Computed values

transition-state theory on r2SCAN+rVV10 predicts that the reaction Si-O + H2O → Si-OH + H-O of one molecule with one Si-O bond in amorphous HfSiO4 (at one 1.68 Å bond picked for a low product, with the attacked Si bonded to 4 O, and the leaving O to 2 Si at an angle of 130° to the bond) (remark: not checked against measurements; a learned potential made the glass; other bonds change too; includes the molecule's move from another atom, where it may react more easily; no tunnelling or back reaction) has a log₁₀(k_0/s⁻¹) at 25 °C, with the zero-point term absorbed into the prefactor k_0 of 14.4, a log₁₀(k_0/s⁻¹) at 400 °C, with the zero-point term absorbed into the prefactor k_0 of 13.3 and a log₁₀(k_0/s⁻¹) at 900 °C, with the zero-point term absorbed into the prefactor k_0 of 13.0.